TeSe2 (P-3)
functional: r2SCAN+rVV10
formation energy per atom: 0.00 eV/atom

V2Ti4Bi3K3O18 (P2)
functional: r2SCAN
formation energy per atom: -2.54 eV/atom

CdMg4S5 (Cmc2_1)
functional: r2SCAN
formation energy per atom: -1.49 eV/atom

α-Na2Si2O5
functional: r2SCAN
formation energy per atom: -2.72 eV/atom
experiment: formation enthalpy -589.22 kcal/mol, or -2.839 eV/atom (α, 298 K, form stable above 951 K)